Computed values

Crystal & Symmetry & Case & Theory & Remark & Result \\
\hline
zero-bias MIM junction of FE ZrO$_{2}$(001) (Pca2_1) with Mo(110) on both sides & - & 8 cation planes thick, bcc Mo strained to fit the film, abrupt single-domain model, polarization counted from cubic fluorite, with 1/2 O added and 1/2 H added for each outermost cation at its top interface, polarized toward the top interface & PBEsol with a finer k-mesh on r2SCAN+rVV10 geometries & not checked against measurements; includes any change in the interface's reconstruction & energy change from the stoichiometric interface (relative to O2 and H2 at 0 K, uncorrected) -4.61 eV per OH added \\
w-AlN & - & Sc–vacancy defect pair (ScAl–VAl), charge 0, spin 3/2, about Cs symmetry, nucleus: Al with 4 N at 1.88 to 1.89 Å, 1.89 Å from the atom with the most spin, mean of 2 alike & DD-PBE0 on HSE06 geometries & - & quadrupole coupling eQVzz/h of ²⁷Al 3.22 MHz; net spin on the atom (in its Voronoi cell) 0.004 electrons \\
the gas-phase abstraction Ru(cod)(CO)3 + O → Ru(cyclo[CH2CH2CHCHCH2CHCHCH])(CO)3 + OH & - & cod: 1,5-cyclooctadiene & PBE0-D3(BJ)//ωB97X-D3(BJ) & the same calculation in ωB97M-V missed its lab check on activation energies; the saddle lies below the separated products & activation enthalpy at 298 K (from separated reactants, triplet path) -97.8 kJ/mol \\
tetragonal MgSe$_{2}$Zn & P$\bar{4}$m2 & Nb at the Zn position (NbZn), ordered alloy, elemental reference states for all atomic chemical potentials & DFT-HSE06 & a hybrid suits this metal reservoir poorly; not checked against measurements & formation energy with Fermi level in mid gap 1.46 eV; most stable charge with Fermi level in mid gap 1 e; formation energy with Fermi level at valence band top (charge +3) -0.86 eV; formation energy with Fermi level at valence band top (charge +2) -0.74 eV; formation energy with Fermi level at valence band top (charge +1) -0.01 eV; formation energy with Fermi level at valence band top (charge 0) 2.44 eV \\
amorphous SiO2 with 4.1 OH per nm² & - & C atom (in a molecule with no bond to the surface; bonded to 3 H and Si; one of 3 alike) of intact adsorbed SiMe3(NEt2), coverage 0.69 per nm² & PBEsol ΔSCF on r2SCAN+rVV10 geometries & not checked against measurements; one small patch, and a learned potential made the glass; the surface is metastable, as it has a lower form; at best metastable, as a reacted form is lower & core-level C 1s binding-energy shift (relative to C bonded to 3 H and Si in gaseous SiMe3(NEt2)) -0.06 eV \\
amorphous ternary oxide containing indium and zinc in a mole ratio of 1 to 2 & - & In atom (bonded to 6 O at 2.12 to 2.53 Å), melt-quench model no. 3, without defects & HSE06 on r2SCAN geometries & such values missed their lab check, which had only other elements; a learned potential made the glass & quadrupole coupling C_Q of ¹¹⁵In 167 MHz \\
amorphous InGaZnO_x (In/Ga/Zn molar ratio 2/1/3) & - & Zn atom (bonded to 4 O; 3.79 Å from the defect) at an O vacancy (charge 0; the missing O was bonded to 1 In, 1 Ga and 2 Zn; nearest metals Zn at 1.6 Å, Zn at 1.6 Å, In at 2.0 Å, Ga at 2.3 Å and Zn at 3.3 Å) & DFT-r2SCAN & such values missed their lab check; a learned potential made the glass & quadrupole coupling C_Q of ⁶⁷Zn 19.1 MHz; field-gradient asymmetry η 0.89 \\
α-Al$_{2}$O$_{3}$ & - & Ru at the Al position (RuAl), charge +2, spin 3/2, about C3 symmetry, nucleus: Al with 6 O at 1.84 to 1.96 Å, 3.33 Å from the atom with the most spin, mean of 3 alike & PBEsol on HSE06 geometries & - & quadrupole coupling eQVzz/h of ²⁷Al -2.16 MHz; net spin on the atom (in its Voronoi cell) 0.006 electrons \\
beta-Ga$_{2}$O$_{3}$ & - & Fe–Mg defect pair (FeGa–MgGa), charge 0, spin 2, on the Ga site with 6 O at a mean 2.00 Å and the Ga site with 6 O at a mean 2.00 Å, about C1 symmetry, nucleus: O with 3 Ga at 1.86 to 2.07 Å and 1 Fe at 2.10 Å, 2.1 Å from the atom with the most spin & DFT-HSE06 & - & net p spin on the atom (in its PAW sphere) 0.080 electrons \\
dissociation of Ru(CO)$_{5}$* into Ru(CO)$_{4}$* and CO* on the Al-terminated RuAl(100) slab precovered by CH$_{3}$ at 6.2 per nm² & - & 1.61 nm² surface supercell & rev-vdW-DF2 & this method missed its lab check on clean surfaces' barriers & activation barrier from the adsorbed reactant 1.03 eV; energy of the transition state relative to the gas-phase reactant 0.23 eV; energy of the transition state less that on the clean surface, both relative to the gas 2.13 eV \\
P at an Ta site in a-TaC & - & mean across local environments, one per site & RPBE on r2SCAN geometries & not checked against measurements; a learned potential made the glass & substitution energy (against bulk P and bulk Ta) 2.95 eV \\
SiClI$_{3}$(ads) → SiClI$_{2}$(ads) + I(ads) on HfSi(210) (Si termination, b < c < a setting) & - & - & harmonic transition-state theory on rev-vdW-DF2 & this method missed its lab check on barriers; an adsorbate has partly split; a pose with a barely broken bond is lower; it probably has a faster way to split & log10 of the forward rate constant in s⁻¹ (200 °C) 11.9; log10 of the forward rate constant in s⁻¹ (300 °C) 12.0; log10 of the forward rate constant in s⁻¹ (400 °C) 12.1 \\
amorphous ternary oxide containing gallium and zinc in a mole ratio of 5 to 1 & - & Ga atom (bonded to 4 O; 3.46 Å from the defect) at an O vacancy holding one H (charge +1; as H on metal; the missing O was bonded to 3 Ga; nearest metals Ga at 1.7 Å, Ga at 1.8 Å, Ga at 2.6 Å, Ga at 3.3 Å and Ga at 3.4 Å) & HSE06 on r2SCAN geometries & such values missed their lab check; a learned potential made the glass; includes a lasting rearrangement of the glass & quadrupole coupling C_Q of ⁷¹Ga -14.0 MHz \\
cubic NTi & Fm$\bar{3}$m & vacancy-mediated migration of Sb, on the N sublattice, in a pair with one N vacancy & DFT-r2SCAN & this method missed its lab check & activation energy of diffusion at a fixed vacancy concentration 2.86 eV \\
single cobalt adatom on the (100) surface of copper with quarter-monolayer sulfur coverage & - & - & r2SCAN+rVV10 & the added element's arrangement is assumed & distance to the nearest S atom (at its lowest site) 2.25 Å; height above the clean surface's outermost atom (at its lowest site) 0.33 Å; Bader charge (at its lowest site) 0.56 e; magnitude of its Hirshfeld spin moment (at its lowest site) 1.92 μB \\
a shorted capacitor of polar (Pca21) Hf0.5Zr0.5O2 (001) between W(110) electrodes & - & 8 cation planes thick, ordered alloy, bcc W strained to fit the film, abrupt single-domain model, polarization counted from cubic fluorite, with Sr in place of all the outermost cations and 1 O removed for each outermost cation at its top interface, polarized toward the top interface & r2SCAN+rVV10 & not checked against measurements; the film became distorted at an interface & out-of-plane electric field in the film (negative if it opposes the polarization) 3.7 MV/cm \\